## Ba₂Ag₂SeTeBr₂ in P4mm
HSE06 results
calculated smallest direct gap: 2.040 eV

## ScAgSeTe in R-3m, at 0.5 GPa
HSE06 results
calculated smallest direct gap: 2.120 eV